DFT (r2SCAN) run on Cd6Rh2Pt (P-3m1) finished: formation enthalpy = -0.15 eV per atom
DFT (PBEsol) run on Hf6CdBi2 (P-62m, No. 189) finished: DOS near EF (about ±0.2 eV) = 0.532 states/eV per atom, G_VRH = 47.05 GPa, VRH Young's modulus = 124.3 GPa, single-crystal elastic constant C11 = 183.4 GPa, single-crystal elastic constant C12 = 96.38 GPa, single-crystal elastic constant C13 = 88.76 GPa
HISS+SOC run on Pb3Zn5S6Te2 (P3m1, No. 156), fixed Cd3Zn5S6Te2 cell (remark: doubtful) finished: orientationally averaged effective hole mass (harmonic average) = 0.322 m0
vdW-DF2 run on Nb2MoS2Se4 (P3m1, No. 156) finished: DOS near EF (about ±0.2 eV) = 0.709 states/eV per atom
hybrid DFT (HSE06) run on CoZr4N5 (I4/m, No. 87) (remark: not the ground state) finished: net magnetization = 0.23 Bohr magnetons per atom
hybrid DFT (HSE06) run on NiAgIn4 (P4/mmm) finished: DOS near EF (about ±0.2 eV) = 0.281 states/eV per atom
SOGGA11 run on Mg3BN3 (P4/mmm, No. 123), (100)-plane biaxial strain: +0.75% (remark: doubtful: the gap is so narrow that the bands may be crossed or inverted) finished: calculated minimum direct band gap = 0.275 eV
DFT (r2SCAN) run on Ge4SPoTe2 (Fmm2, No. 42), (001)-plane biaxial strain: +1.6% finished: E(ε) − E(0) = 3.239 meV atom⁻¹, avg. in-plane stress (+ = tension) = 1.230 GPa